Calculated properties

| crystal | symmetry | system | method | minimum Br–Zn interatomic distance in charge state +1 [angstrom] | magnitude of the Br displacement from its lattice site for defect charge +1 [angstrom] |
|---|---|---|---|---|---|
| ordered inverse spinel zinc orthostannate | P4_122 | Br_O, on the 8d site with 3 Zn + 1 Sn neighbours at a mean 2.04 Å | hybrid DFT (HSE06) | 2.47 | 0.41 |